DFT results

r2SCAN predicts that a-ZrO2 covered by BeSr (remark: a learned potential made the glass; this method failed a lab check: effective work function on HfO₂) has an eWF of 3.520 eV.

r2SCAN gives a-Al2O3 covered by crystalline IrZn (remark: a learned potential made the glass; this method failed its lab check) an eWF of 4.984 eV.

r2SCAN predicts that a-Al2O3 covered by Tc3Os (remark: a learned potential made the glass; this method failed a lab check: effective work function on HfO₂) has an eWF of 4.150 eV.

r2SCAN predicts that La3Pd on amorphous SiO2 (remark: a learned potential made the glass) has an eWF of 3.185 eV and a work function of the metal surface exposed by separating the interface of 2.592 eV.